Compound	Space group	Case	Theory	Remark	Result
PbBe2Si2O7	Pmn21	neutral O vacancy, O-rich	DFT-r2SCAN	-	defect formation energy 5.90 eV
YMgScO$_{4}$	Pnma, No. 62	-	DFT-r2SCAN	-	density 4.66 g/cm³; energy above competing phases 78 meV/atom; cohesive energy 6.57 eV/atom
Lu$_{2}$Th(CN$_{2}$)$_{5}$	Pmmm, No. 47	-	DFT-r2SCAN	-	energy of formation -0.83 eV/atom
Mg$_{7}$Cd$_{8}$SnSi$_{16}$P$_{32}$	P-4, No. 81	-	r²SCANh	-	computed band gap 0.42 eV
half-Heusler TaFeSb	-	-	DFT-r2SCAN	-	volume 17.2 Å³/atom
(010)-oriented β-CuAlO$_{2}$ surface	-	-	DFT-r2SCAN	perhaps lowered by a distortion	surface energy 1.25 J/m2
BaDyCuTe3	Cmcm	-	r²SCAN+rVV10	-	shear modulus 22 GPa; Young's modulus 56 GPa
Cr$_{4}$O$_{5}$F$_{2}$	C222$_{1}$, No. 20	-	r²SCAN+U+rVV10	-	exfoliation energy 20.4 meV/Å²